compound; symmetry; system; functional; remark; result
PrAl2Si2; P-3m1, No. 164; (10-11) facet, 12.7 Å slab; PBEsol; -; "density of states within about 0.2 eV of the Fermi level 1.521 states/eV per atom; spin polarisation near the Fermi level 80.59 %; largest spin moment on one atom 2.130 μB"
ZrPd4Zn5; P4/mmm, No. 123; (1 1 0) facet, 4.3 Å slab; PBEsol; doubtful; density of states within about 0.2 eV of the Fermi level 0.628 states/eV per atom
antimony phosphide (SbP); P-1, No. 2; two-dimensional structure, N = 2 layers; LDA; -; density of states within about 0.2 eV of the Fermi level 0.147 states/eV per atom
Au3Ge2; P-1; (100) surface, 4.9 Å film; HSE06; doubtful; density of states within about 0.2 eV of the Fermi level 0.394 states/eV per atom
YBiSe; P4/nmm, No. 129; (1 0 0) facet, 10.6 Å slab; TASK; doubtful; density of states within about 0.2 eV of the Fermi level 0.185 states/eV per atom
RhNiP; P4/nmm; (100) surface, 6.9 Å film; PBEsol; -; density of states within about 0.2 eV of the Fermi level 0.492 states/eV per atom
MgRh2; -; (10-10) film, about 13 Å thick, with Al for the outermost Mg; PBEsol; -; density of states within about 0.2 eV of the Fermi level 0.781 states/eV per atom
V3Se4; P63/m; (0001) surface, 6.6 Å film; PBEsol; -; density of states within about 0.2 eV of the Fermi level 0.964 states/eV per atom
Co6Ga5Ge; Cmmm; (010) surface, 18.1 Å film; PBEsol; -; "density of states within about 0.2 eV of the Fermi level 0.610 states/eV per atom; spin polarisation near the Fermi level 17.67 %; largest spin moment on one atom 0.366 μB"
Ag2CuAl2; R3m; -; r2SCAN; -; density of states within about 0.2 eV of the Fermi level 0.221 states/eV per atom
MnFe3Co; Cmmm, No. 65; -; r2SCAN; -; "density of states within about 0.2 eV of the Fermi level 0.532 states/eV per atom; spin polarisation near the Fermi level -49.78 %; largest spin moment on one atom 3.542 μB"
Zr2Ni2Sb; -; (100)-oriented slab, thickness: approx. 10 Å, indexing: ordered cell, substitution: Au for outermost Ni; PBEsol; -; density of states within about 0.2 eV of the Fermi level 0.630 states/eV per atom
RhPt2Zn; R-3m, No. 166; (10-10) facet, 7.9 Å slab; HSE06; -; "density of states within about 0.2 eV of the Fermi level 0.420 states/eV per atom; largest spin moment on one atom 1.555 μB"
Pd4Au5; I4/mmm, No. 139; (1 1 0) facet, 12.0 Å slab; LDA; -; density of states within about 0.2 eV of the Fermi level 0.789 states/eV per atom
YPd5Al2; I4/mmm, No. 139; (1 0 0) facet, 8.2 Å slab; PBEsol; doubtful; density of states within about 0.2 eV of the Fermi level 0.407 states/eV per atom
Nb6Mo5Cu; Immm, No. 71; (0 0 1) facet, 6.7 Å slab; PBEsol; -; density of states within about 0.2 eV of the Fermi level 1.119 states/eV per atom
Mo2Cr; P-3m1, No. 164; (0001) facet, 5.3 Å slab; SOGGA; -; density of states within about 0.2 eV of the Fermi level 1.144 states/eV per atom
CrPd3Cu3; -; (0001)-oriented slab, roughly 11 angstroms thick, using the ordered phase's crystallographic axes; HISS; not the ground state; "density of states within about 0.2 eV of the Fermi level 0.274 states/eV per atom; spin polarisation near the Fermi level 13.76 %; largest spin moment on one atom 3.976 μB"
Mg2PdSn2; I41/amd, No. 141; -; HSE06; -; density of states within about 0.2 eV of the Fermi level 0.183 states/eV per atom
MgZrSb2; P-3m1, No. 164; (10-10) facet, 7.1 Å slab; PBEsol; -; density of states within about 0.2 eV of the Fermi level 0.479 states/eV per atom
Hf2Sn; I4/mcm; -; LDA; doubtful; density of states within about 0.2 eV of the Fermi level 0.371 states/eV per atom
AgAl; Fd-3m; (001) surface, 10.0 Å film; HSE06; doubtful; density of states within about 0.2 eV of the Fermi level 0.338 states/eV per atom
Y2PtTe; -; (11-20)-oriented slab, roughly 12 angstroms thick, using the ordered phase's crystallographic axes; r2SCAN; doubtful: the average over energy may be far from the value at the Fermi level itself, and can even change the other way; density of states within about 0.2 eV of the Fermi level 0.335 states/eV per atom
Ru2CoCuAl4; -; (110) film, about 8 Å thick, with Ag for the outermost Al; r2SCAN; -; "density of states within about 0.2 eV of the Fermi level 0.541 states/eV per atom; spin polarisation near the Fermi level -11.74 %; largest spin moment on one atom 1.959 μB"
anti-CdCl2-type diyttrium carbide; -; -; LDA; doubtful: the average over energy may be far from the value at the Fermi level itself, and can even change the other way; density of states within about 0.2 eV of the Fermi level 0.939 states/eV per atom
Fe4Co5; I4/mmm; (100) surface, 8.4 Å film; r2SCAN+rVV10; -; "density of states within about 0.2 eV of the Fermi level 0.552 states/eV per atom; spin polarisation near the Fermi level -54.12 %; largest spin moment on one atom 3.219 μB"
VCr7; I4/mmm, No. 139; (1 0 0) facet, 4.0 Å slab; r2SCAN+rVV10; -; density of states within about 0.2 eV of the Fermi level 1.230 states/eV per atom
Sc2BiS; R-3m, No. 166; (11-20) facet, 5.7 Å slab; PBEsol; -; density of states within about 0.2 eV of the Fermi level 0.557 states/eV per atom
Cu8Ge; I4/mmm, No. 139; -; r2SCAN+SOC; -; density of states within about 0.2 eV of the Fermi level 0.275 states/eV per atom
ScNi2P2; I4/mmm; (100) surface, 5.6 Å film; HSE03; -; density of states within about 0.2 eV of the Fermi level 0.538 states/eV per atom
Hf2IrCo2; -; (100) film, about 10 Å thick (on the ordered crystal's own axes); r2SCAN; -; "density of states within about 0.2 eV of the Fermi level 0.792 states/eV per atom; spin polarisation near the Fermi level -10.71 %; largest spin moment on one atom 1.916 μB"
FeZn2; Cmcm, No. 63; (0 0 1) facet, 12.6 Å slab; HSE06; -; "density of states within about 0.2 eV of the Fermi level 0.319 states/eV per atom; spin polarisation near the Fermi level -21.60 %; largest spin moment on one atom 3.045 μB"